DFT results

Within r2SCAN, cubic KBa$_7$Hf$_4$Ta$_4$O$_{24}$ (P-43m, no. 215) is found to have a magnetic moment of 0.00 μB/atom.

Within r2SCAN, rhombohedral Tl$_2$SrSe$_2$ (R-3m, no. 166) is found to have a magnetic moment of 0.00 μB/atom.

Be3CdPo4 (I-42m) was studied in r2SCAN+rVV10, where its magnetic moment equals 0.00 μB/atom.

rhombohedral PbBi$_2$S$_4$ (R-3m, no. 166) was studied in r2SCAN, where its magnetic moment equals 0.00 μB/atom.

ilmenite-type NiMnO3 (R-3) was studied in HSE06, where its magnetic moment equals 0.20 μB/atom. Measurements on NiMnO3 (R-3) find a saturation moment per atom of 0.088 μB (298 K, room temperature, not ground state).

Within r2SCAN, monoclinic Ni$_5$Pt$_3$ (P2/m, no. 10) is found to have a magnetic moment of 0.65 μB/atom.

monoclinic LiAs$_3$O$_8$ (C2/m, no. 12) was studied in r2SCAN+rVV10, where its magnetic moment equals 0.00 μB/atom.

Within r2SCAN+U, triclinic PbCu$_7$W$_8$O$_{32}$ (P1, no. 1) is found to have a magnetic moment of 0.02 μB/atom.

Within r2SCAN, trigonal LiCuAl (P-3m1, no. 164) is found to have a magnetic moment of 0.00 μB/atom.

NaHf2Te3 (P-6m2) was studied in r2SCAN, where its magnetic moment equals 0.00 μB/atom.

Sc6Sb5Se (C2/m) was studied in r2SCAN+rVV10, where its magnetic moment equals 0.00 μB/atom.

cubic Sm$_5$Ag$_8$In$_3$ (Pm-3m, no. 221) was studied in r2SCAN (remark: 4f moments left out), where its magnetic moment equals 0.00 μB/atom.

tetragonal Nb$_7$Sb (I4/mmm, no. 139) was studied in r2SCAN, where its magnetic moment equals 0.00 μB/atom.

monoclinic titanium diboride (C2/m, no. 12) was studied in r2SCAN, where its magnetic moment equals 0.00 μB/atom.

Within r2SCAN, triclinic Zr$_8$Sn$_{15}$TcO$_{47}$F (P1, no. 1) (remark: the magnetic order is undecided) is found to have a magnetic moment of 0.03 μB/atom.

tetragonal Ca$_3$YO$_4$ (P4/mmm, no. 123) was studied in r2SCAN, where its magnetic moment equals 0.00 μB/atom.

Within LDA, rhombohedral scandium aluminate (R3c, no. 161) is found to have a magnetic moment of 0.00 μB/atom.

Within r2SCAN, CrVO4-type titanium orthosilicate is found to have a magnetic moment of 0.00 μB/atom.

Within r2SCAN, orthorhombic MgCd$_2$ZnO$_4$ (Imma, no. 74) is found to have a magnetic moment of 0.00 μB/atom.

tetragonal CaAg$_2$O$_4$ (I4$_1$/a, no. 88) was studied in r2SCAN, where its magnetic moment equals 0.00 μB/atom.

monoclinic Ba$_6$SrCuSn$_8$O$_{24}$ (Cm, no. 8) was studied in r2SCANh (remark: the magnetic order is undecided), where its magnetic moment equals 0.03 μB/atom.

CsNiCuP2 (I-4m2) was studied in r2SCAN, where its magnetic moment equals 0.00 μB/atom.

orthorhombic BaLaPd$_2$ (Pbcm, no. 57) was studied in r2SCAN, where its magnetic moment equals 0.00 μB/atom.

Within r2SCAN+rVV10, cubic Zr$_3$TaN$_4$ (Pm-3m, no. 221) is found to have a magnetic moment of 0.00 μB/atom.